Calculated properties

| Compound | Symmetry | System | Theory | Calculated smallest direct gap [eV] |
|---|---|---|---|---|
| Ca3O9Sn2Zr | Cmmm, #65 | fixed Pb3ZrSn2O9 cell | r2SCAN+rVV10 | 3.391 |